DFT results

PET-OMat-S (machine-learned potential) predicts that rhombohedral CdSnSb2 (R3m) has a compression modulus of 35 GPa.